Simulation summary

Formula & Space group & System & Functional & Remark & Result \\
\hline
diamond-cubic Ge & Fd-3m & Sn on Ge's site, at the measured lattice, charge 0 & r²SCAN & - & average partial charge from Bader analysis of 4 germanium atoms 2.6 Å away from the defect center -0.10 e; average partial charge from Bader analysis of 11 germanium atoms 4.0 Å away from the defect center 0.00 e; average partial charge from Bader analysis of 4 germanium atoms 4.7 Å away from the defect center 0.00 e \\
amorphous Ga-Zn oxide (Ga:Zn = 1:5) & - & Zn atom (bonded to 4 O; 3.84 Å from the defect) at an O vacancy (charge 0; the missing O was bonded to 4 Zn; nearest metals Zn at 1.6 Å, Zn at 1.7 Å, Zn at 1.7 Å, Zn at 1.9 Å and Zn at 3.7 Å) & r²SCAN & not checked against measurements; a learned potential made the glass; with the core hole its sign may differ & Zn 1s binding energy shift in the initial-state approximation, relative to the Zn mean in the pristine film 0.12 eV; Zn 1s binding energy shift without final-state effects, relative to the same atom in the absence of the defect 0.02 eV \\
amorphous HfO$_{2}$ with 6.7 OH/nm² & - & Mo(CO)6 adsorbed, 1.19 nm² periodic slab model & optB88-vdW//r2SCAN+rVV10 & not checked against measurements; one patch of a glass that a learned potential made & energy change on adsorption of the intact molecule (negative if bound) -0.83 eV \\
CH3C(CH)NCCH2 adsorbed on Si-terminated CoSi2(111) & - & - & rev-vdW-DF2 & this method missed its lab check & formation energy E$_{f}$ with respect to gaseous CH$_{4}$, NH$_{3}$ and H$_{2}$ 5.28 eV \\
platinum cluster (n = 4) on a monolayer WS$_{2}$ support & - & most stable configuration found, no reaction with the surface & r2SCAN+rVV10 & this method missed its lab check & −E$_{form}$ per atom of the adsorbed cluster, relative to isolated adatoms (positive = stable) 1.16 eV; E$_{detach}$ (one atom to an isolated adatom) 2.22 eV; formation energy per metal atom (reference: bulk metal) 2.17 eV; E$_{bind}$ per atom, free-atom reference (positive = stable) 3.94 eV; energy required to break up into separate 2- and 2-atom clusters on the surface 3.54 eV \\
Cl/Ni(111) with 4.8 Cl atoms nm⁻² adsorbed on the originally clean surface & - & reaction Cl(g) → Cl(surface), in-plane supercell area: 0.62 nm2 & r2SCAN+rVV10 & this method missed its lab check; its electronic state is in doubt & mean reaction energy between zero coverage and this coverage -3.89 eV \\
the gas-phase reaction TeMe(SH) → TeMe + SH & - & - & a collision-limit estimate on PBE0-D3(BJ) & not checked against measurements; spin-orbit coupling is treated only roughly & upper-bound log10 k(p→∞) at 200 °C, with k in s⁻¹ -7.9; upper-bound log10 k(p→∞) at 300 °C, with k in s⁻¹ -3.6; upper-bound log10 k(p→∞) at 400 °C, with k in s⁻¹ -0.6 \\
(111) intrinsic stacking fault in a zinc-blende Ga$_{0.75}$In$_{0.25}$Sb random alloy & - & local composition same as the bulk alloy (unsegregated) & PBEsol on r2SCAN geometries & the same calculation in r2SCAN missed its lab check & fault energy 41.0 mJ/m² \\